formula, system, method, remark, result
an O vacancy holding one H in amorphous Sn-Zn oxide (Sn:Zn = 1:2), -, DD-PBE0, "a learned potential made the glass; not checked against measurements; some of its traps are shallow in r2SCAN, and may ionise in a larger cell", "std. dev. of the charge-state transition level ε(+1/-1) over sites 0.35 eV; σ of ε(+1/-1) over sites, after any downhill hop at each charge 0.32 eV"
Ge dangling bond (backed by two Si and one Ge) with P in place of the Ge near the interface of SiO2 on relaxed Si0.5Ge0.5(001), "in the Si0.5Ge0.5, 0.5 Å away from interface 2", HISS, one site in one model; shallow levels aren't counted, stable charge from the valence band maximum to the conduction band minimum of Si0.5Ge0.5 0.00 e
Ni(CH3CH(CH2)CH3)(tmeda)Cl adsorbed on Al-terminated NiAl(100), tmeda: tetramethylethylenediamine, rev-vdW-DF2, "some starts fell apart, so it may be short-lived", nearest-neighbour Ni_ads–Al_surf distance 2.54 Å; nearest-neighbour Cl_ads–Al_surf distance 2.44 Å; Ni–C bond length in the adsorbate 2.08 Å; longest intra-adsorbate C-C bond length 1.57 Å; d_max(C-N) within the adsorbate 1.49 Å; Ni–N bond length in the adsorbate 2.27 Å
β-Si3N4(0001) with 6.0 NH2 and 6.0 NH per nm², "reaction N-H* + AlMe2Cl → N-AlMe2* + HCl (first ligand exchange), 1.50 nm² cell", HSE06-D3(BJ)//r²SCAN+rVV10, not checked against measurements, energy of adsorption of the unreacted species (exothermic taken as negative) -1.90 eV; energy of the separated products relative to the separated reactants 0.18 eV; overall reaction energy at the most favourable site found (isolated reactants → isolated products) 0.05 eV; relative energy of the adsorbed product state before desorption (separated reactants = 0) -0.12 eV; ΔE for desorption of the volatile product 0.30 eV